Crystal & Space group & Case & Theory & Remark & Result & expt. \\
\hline
B1 NZr & - & carbon incorporated on the nitrogen sublattice (CN), 1 in 16 & PBE & doubtful: it includes the strain energy of another functional's geometry & substitution energy 1.7 eV & - \\
NiW (110) & P4/mmm & 7.5 Å film & PBEsol & - & mean NN distance 2.519 Å; slab thickness between the outermost nuclei 5.493 Å; shortest nearest-neighbor distance 2.480 Å & - \\
fluorite-type CoSi2 & Fm-3m & (111) surface, 15.5 Å film & PBEsol & - & work function φ 5.1 eV & CoSi2 (Fm-3m): work function 4.55 eV (polycrystal) \\
Al$_{4}$GeO$_{8}$ (001) & C2/m & 22.7 Å film & HSE06@PBE & - & electron affinity (EA) 3.9 eV & - \\
InGaS2 & P-3m1 & sheet, 2 layers & r²SCAN+D3(BJ) & - & electron affinity (EA) 4.2 eV & - \\
N$_{2}$OScTa & Cmmm & - & r2SCAN & - & V/N 16 Å³ per atom & - \\
In & I4/mmm & - & PBE+D3(BJ) & - & density of states N(E) averaged over approximately E$_{F}$ ± 0.2 eV 0.452 states/eV per atom; average Fermi velocity 15.25 10⁵ m/s & - \\
hexagonal diamond (C) & - & (0001) face, 8.3 Å film, hydrogen-capped & PET-OMat-S (machine-learned potential) & - & surface formation energy with respect to the bulk and H$_{2}$ molecules -1.127 J/m2 & - \\
GeS$_{2}$ & I$\bar{4}$2d & neutral sulfur on the germanium site (SGe), 24-atom cell & HSE06@PBE & - & computed widest band gap in the vicinity of the Fermi level 1.626 eV; computed energy separation between the highest filled and lowest empty states 1.626 eV & undoped GeS2 (amorphous): optical gap 3.07 eV (298 K, Tauc gap) \\
Ga$_{2}$RhRu (110) & Fm$\bar{3}$m & 4.2 Å film & PBE & doubtful: it includes the strain energy of another functional's geometry & surface energy σ 1.7 J/m2 & - \\
Cr$_{2}$P$_{3}$W & P$\bar{6}$m2 & - & PBE & - & density of states N(E) averaged over approximately E$_{F}$ ± 0.4 eV 0.546 states/eV per atom & - \\
Zn5S3Se2 & R3m & (11-20) surface, 5.8 Å film & PBEsol & - & electron affinity (EA) 3.6 eV & - \\